Computed values

Within DFT (r2SCAN), VBeLa3S7 in No. 173 is found to have a rms displacement along one axis at 298 K (La) of 0.097 Å, a rms displacement along one axis at 298 K (Be) of 0.103 Å, a rms displacement along one axis at 298 K (V) of 0.085 Å and a rms displacement along one axis at 298 K (S) of 0.095 Å.
Within DFT (r2SCAN), λ-NdBO3 is found to have a rms displacement along one axis at 298 K (Nd) of 0.069 Å, a rms displacement along one axis at 298 K (B) of 0.073 Å and a rms displacement along one axis at 298 K (O) of 0.087 Å.